Calculated properties

crystal	symmetry	system	theory	remark	result
SnSi3O8	Immm, no. 71	under biaxial strain of -3% in the (001) plane	PBE+D3	-	theoretical energy band gap 3.84 eV
Ti4MoN5	P-6m2, no. 187	-	PET-OMat-S (machine-learned potential)	without LO-TO splitting	ω_max(Γ) 624 1/cm